Computed values

LaYAsSb in R3m, neutral Sb_i, 28-atom supercell, referenced to the pure elements by BEEF-vdW (remark: doubtful: it includes the strain energy of another functional's geometry) => defect formation enthalpy ΔH_f 2.66 eV
ordered Si1.5Ge0.5C in C222, neutral V_Si (next to 3 C and 1 Ge), 24-atom supercell, referenced to the pure elements by PBEsol (remark: doubtful: a label or description may not fit the structure that was computed) => defect formation enthalpy ΔH_f 1.00 eV
NaGeP in P63mc, neutral H interstitial, 24-atom cell, from the pure elements by PET-OMat-S (machine-learned potential) => defect formation enthalpy ΔH_f 0.38 eV
CoPd9Cu2 in P4/mmm, neutral H_i, 48-atom supercell, referenced to the pure elements by r2SCAN+rVV10 (remark: not the ground state) => defect formation enthalpy ΔH_f 0.01 eV